Computed values

Compound & Symmetry & System & Method & Result \\
\hline
Mn3ZnC & Pm-3m & -2.4% biaxial strain in the (110) plane & MACE-MPA-0 (machine-learned potential) & energy relative to the unstrained cell 11.69 meV/atom; mean in-plane stress, positive in tension -6.687 GPa \\
1T-HfS$_2$ & - & +3% strain along [1-100], no Poisson relaxation & LDA & energy relative to the unstrained cell 8.000 meV/atom; uniaxial stress, positive in tension 4.294 GPa \\
hexagonal WSi$_2$ & P6$_2$22, #180 & -0.5% [1-100] uniaxial strain & r²SCAN+rVV10+SOC & energy relative to the unstrained cell 0.442 meV/atom; uniaxial stress, positive in tension -2.147 GPa \\
Sr2PtAl & R3m & -2% uniaxial strain along [11-20] & MACE-MPA-0 (machine-learned potential) & energy relative to the unstrained cell 1.215 meV/atom; uniaxial stress, positive in tension -0.555 GPa \\
SnSi$_7$ & I-42m, #121 & (001) plane strained biaxially by -3% & PBEsol & energy relative to the unstrained cell 19.16 meV/atom; mean in-plane stress, positive in tension -4.861 GPa \\
In5P4Sb & I-4m2 & -2% biaxial strain in the (001) plane & BEEF-vdW & energy relative to the unstrained cell 5.531 meV/atom; mean in-plane stress, positive in tension -1.568 GPa \\
AgCd2InS4 & I-42m & -1.5% biaxial strain in the (001) plane & PET-OMat-S (machine-learned potential) & energy relative to the unstrained cell 1.748 meV/atom; mean in-plane stress, positive in tension -0.733 GPa \\
BaZrO$_3$ & I4/mcm, #140 & (001)-plane biaxial strain: +3%, cell clamped out of plane & PET-OMat-S+D3(BJ) (machine-learned potential) & energy relative to the unstrained cell 28.31 meV/atom; mean in-plane stress, positive in tension 9.444 GPa \\
KTe & Pbam, #55 & (001) plane strained biaxially by -1.6% & PBEsol & energy relative to the unstrained cell 1.870 meV/atom; mean in-plane stress, positive in tension -0.561 GPa \\
4H-ZnS & P63mc & +2.4% uniaxial strain along [11-20] & PBEsol & energy relative to the unstrained cell 3.154 meV/atom; uniaxial stress, positive in tension 2.184 GPa \\
Sr$_2$PtPd$_3$ & R-3m, #166 & (10-10) plane strained biaxially by -1.6% & PET-MAD-S 1.6 (machine-learned potential) & energy relative to the unstrained cell 5.425 meV/atom; mean in-plane stress, positive in tension -2.705 GPa \\
TaRhNi$_4$ & F-43m, #216 & (001) plane strained biaxially by +1.5% & SevenNet-0 (machine-learned potential) & energy relative to the unstrained cell 3.755 meV/atom; mean in-plane stress, positive in tension 3.240 GPa \\
Be$_2$Hg$_2$STe$_3$ & Pmm2, #25 & (001)-plane biaxial strain: -3%, cell clamped out of plane & PET-OMAD-S+D3(BJ) (machine-learned potential) & energy relative to the unstrained cell 18.11 meV/atom; mean in-plane stress, positive in tension -4.213 GPa \\
CsRbLi$_2$Zn$_2$O$_4$ & C222, #21 & +2% [001] uniaxial strain & PBEsol & energy relative to the unstrained cell 1.974 meV/atom; uniaxial stress, positive in tension 2.195 GPa \\
Ba3Sb2O8 & R-3m & +2.4% biaxial strain in the (0001) plane, other dimensions held & PET-OMat-S (machine-learned potential) & energy relative to the unstrained cell 7.575 meV/atom; mean in-plane stress, positive in tension 2.599 GPa \\
Si$_2$CN$_4$ & Aea2, #41 & (001) plane strained biaxially by +1% & GFN1-xTB (tight binding) & energy relative to the unstrained cell 2.889 meV/atom; mean in-plane stress, positive in tension 3.216 GPa \\